When BaSrYSbO6 (space group F-43m) is calculated with DFT-r2SCAN, the quadrupole coupling size (O) is 3.65 MHz and the highest NQR line (O) is 1.08 MHz.